Simulation summary

formula & space group & case & method & result \\
\hline
Ge$_{7}$Si & Pmn2$_{1}$, orthorhombic & substitutional Sb impurity at the Si site (SbSi), 1 in 4 & PBEsol & calculated highest occupied to lowest unoccupied eigenvalue gap 0.000 eV \\
InAlO$_{2}$ & P6$_{3}$/mmc, hexagonal & neutral Al vacancy defect (VAl), 32-atom cell, from the pure elements & MACE-MPA-0 (machine-learned potential) & energy of formation 8.9 eV \\
LiAg & P3m1, trigonal & - & PBE+D3(BJ) & DOS within ~0.4 eV of E$_{F}$ 0.329 states/eV per atom \\
Ti$_{12}$BCSi$_{4}$ & P-62m, hexagonal & - & PBE & atomic volume 14 A^3/atom \\